DFT results

When an AlCrB2O6(11-2) slab (No. 12) is calculated with r²SCAN, the surface energy is 1.2 J/m².
When Ag2SiO3 (P21/c) is calculated with r²SCAN, the κ_ph,a (300 K, r2SCAN BTE) is 1.14 W/m·K, the b-axis lattice thermal conductivity at room temperature from the Boltzmann transport equation with r2SCAN is 0.74 W/m·K, the lattice contribution to the c-axis thermal conductivity at room temperature from Boltzmann transport theory at the r2SCAN level is 1.17 W/m·K, the cutoff MFP giving half of the total lattice thermal conductivity at room temperature by the BTE with the r2SCAN meta-GGA is 7.9 nm, the isotopically pure average lattice thermal conductivity at room temperature (r2SCAN, BTE) is 1.02 W/m·K and the fractional four-phonon contribution to the inverse lifetime of heat-carrying phonons at room temperature from Boltzmann transport theory at the r2SCAN level is 14.4 %.
When BaS2 (barium disulfide) (No. 15) is calculated with r²SCAN, the shear modulus is 14 GPa and the Young's modulus of elasticity is 38 GPa.
We ran HSE06 on AlAsO4 (I41md) and found that its magnetization M is 0.0 Bohr magnetons per atom.
When SnHfO4 (No. 13) (wavelength: 193, thickness: 2000, diameter: 80, bias: 5, gap: HSE06, bands: semilocal) is calculated with AMSET (on r2SCAN's bands), the electron mobility in the photodiode is 90.4 cm2/V·s and the mobility μ_p of holes in the photodiode material is 6.1 cm2/V·s.
We ran HSE06 on GaInTeO6 (No. 102) and found that its mean atomic volume is 11 Å³/atom.
When HgNa2K2Sb2 (No. 135) is calculated with r²SCAN, the mean atomic volume is 38 Å³/atom.
We ran perturbation theory (r2SCAN) on Mg2GeTe4 (No. 62) (temperature: 900, bands: hse06, carriers: holes, doping: 19) and found that its ε_inf specified in the AMSET settings is 8.4.
We ran r2SCAN+rVV10 on AgNa2Sb2 (No. 12) and found that its bulk modulus B_0 is 35 GPa.
When an Al19Ga5Fe7(010) slab (No. 6) (nonmagnetic calculation) is calculated with r²SCAN (remark: perhaps lowered by a distortion), the surface energy is 1.5 J/m².
When OsWTa8Sb2 (No. 25) is calculated with r2SCAN+rVV10, the formation energy is -0.2 eV/atom.
When Tc3OsN2 (No. 194) is calculated with r²SCAN, the formation energy is -0.1 eV/atom.